Simulation summary

At the r²SCAN molecular dynamics level, the recoil ejection of SiI from the surface of (2×1)-reconstructed Si(100) surface with one H per dimer atom, of which 0.8 per nm² are then replaced with I (kick along the outward normal to the group SiI as a whole, which has 3 Si-Si bonds to the surface and whose Si lies 2.29 Å below the highest atom, 1.18 nm² cell at 0 K, one trajectory after a recoil of 33.0 eV) shows a magnetization integrated over the atomic spheres of the SiI at 60.8 fs of 0.00 μ_B, a magnetization integrated over the atomic spheres of the SiI at 70.02 fs of 0.00 μ_B and a magnetization integrated over the atomic spheres of the SiI at 79.38 fs of 0.06 μ_B.